1. HfC [Fm-3m], Cu on Hf's site: r2SCAN Bader charge of Cu 0.73 e, magnetic moment of Cu 0.4 μB, relaxation volume -2.6 Å³, shortest Cu-C distance 2.35 Å
2. amorphous InGaZnO4 (cooled at 270 K/ps), O atom (bonded to 3 In and 1 Zn; 2.36 Å from the defect) at interstitial H (charge -1; as a hydroxyl; nearest metals Ga at 2.4 Å, In at 2.5 Å, Zn at 2.6 Å, In at 2.7 Å and Zn at 2.7 Å): r2SCAN (remark: such values missed their lab check; a learned potential made the glass; it may ionize in a larger cell; metals trap two of the electrons, and in HSE06 such forms are almost never as stable as charge +1; includes a lasting rearrangement of the glass) quadrupole coupling C_Q of ¹⁷O 1.53 MHz, field-gradient asymmetry η 0.62